{"formula": "parallel bilayer of InSe with its upper layer shifted 5/12 of the cell's long diagonal from AbbA AbbA stacking", "case": "under a vertical pressure of 2 GPa, sites lettered from the bottom, anions in capitals, AbbA BccB is at 1/3", "xc": "r²SCAN+rVV10", "remark": "not checked against measurements", "energy (enthalpy) relative to AbbA BccB stacking [meV per unit cell]": 22.61, "perpendicular distance between facing atomic planes of neighbouring layers [Å]": 2.889, "electrostatic potential offset between vacuum plateaus (top minus bottom) [mV]": -2.2}